Computed values

TiMn2Al in Fm-3m, no. 225, (110) slab, film 4.2 angstroms in thickness
functional: PBEsol+DMFT
largest local d moment surviving at long times in the paramagnet: 2.633 Bohr magnetons
largest instantaneous d-shell magnetic moment: 3.074 Bohr magnetons

Cs2NaTiBr6, slab cut parallel to the (110) plane, thickness of about 8 Å, with substitution of the outermost Br by I
functional: HSE
maximum site-projected spin moment: 0.907 Bohr magnetons

YPtAuIn in F-43m
functional: GGA-PBEsol
electronic density of states near the Fermi level (within about 0.4 eV): 0.457 states/eV per atom

ZrPd2O6 in P-31m, no. 162
functional: LDA
calculated direct gap Eg,dir: 1.243 eV